DFT results

| compound | space group | theory | result |
|---|---|---|---|
| CdCa2Li6O6 | R-3 | DFT-r2SCAN | m_h* along the heaviest direction 8.87 mₑ; energy separation between the highest and second-highest valence bands at the VBM k-point 0.10 eV; smallest splitting between the lowest and next conduction bands near the conduction band minimum 2.59 eV; minimum splitting between the top two valence bands near the VBM 0.00 eV |
| PbGeO3 | R-3 | DFT-r2SCAN | m_h* along the heaviest direction 1.30 mₑ; energy separation between the highest and second-highest valence bands at the VBM k-point 0.93 eV; smallest splitting between the lowest and next conduction bands near the conduction band minimum 0.69 eV; minimum splitting between the top two valence bands near the VBM 0.76 eV |
| Mn2BaSb2 | I4/mmm | DFT-r2SCAN | m_h* along the heaviest direction 1.92 mₑ; energy separation between the highest and second-highest valence bands at the VBM k-point 0.36 eV; smallest splitting between the lowest and next conduction bands near the conduction band minimum 0.03 eV; minimum splitting between the top two valence bands near the VBM 0.12 eV |
| HgCsCl3 | P4/mbm | r2SCAN+rVV10 | m_h* along the heaviest direction 0.74 mₑ; energy separation between the highest and second-highest valence bands at the VBM k-point 0.10 eV; smallest splitting between the lowest and next conduction bands near the conduction band minimum 3.35 eV; minimum splitting between the top two valence bands near the VBM 0.00 eV; maximum electron or hole effective mass over all directions 0.74 mₑ; max(m*_DOS,e, m*_DOS,h) 0.93 mₑ |